r2SCAN predicts that an In atom (bonded to 5 O; 3.27 Å from the defect) at interstitial H (charge -1; as H on metal; nearest metals Zn at 1.6 Å, Zn at 1.7 Å, Ga at 2.7 Å, In at 2.9 Å and In at 3.3 Å) in amorphous phase of InGaZnO4 (3 K/ps quench) (remark: such values missed their lab check, which had only other elements; a learned potential made the glass; usually not the lowest form at this charge) has a ¹¹⁵In quadrupole coupling C_Q (eQV_zz/h) of -236 MHz and an EFG asymmetry parameter η of 0.74.